Simulation summary

compound, space group, system, method, result
CoNi7, "P-6m2, hexagonal", -, LDA, density of states within about 0.4 eV of the Fermi energy 1.580 states/eV per atom; spin polarisation near the Fermi level -64.68 %; highest spin moment of any atom 1.670 μB
Pt2Pd, "I4/mmm, tetragonal", "neutral Pt vacancy (V_Pt), 27-atom cell", LDA, density of states within about 0.4 eV of the Fermi energy 1.552 states/eV per atom
Ba2Zn3In4Sn, P-4m2, -, r²SCAN, density of states within about 0.4 eV of the Fermi energy 0.351 states/eV per atom
La2AuSb4, "P-4m2, tetragonal", -, LDA, density of states within about 0.4 eV of the Fermi energy 0.472 states/eV per atom